Simulation summary

sulfur at the Σ5 (310)[001] symmetric tilt grain boundary in fcc gold, substituting for Au 0.7 Å from the boundary plane, one solute atom per 0.54 nm²; r2SCAN (remark: this method missed its lab check); segregation energy relative to a substitutional site in bulk Au (negative = favorable segregation): -0.59 eV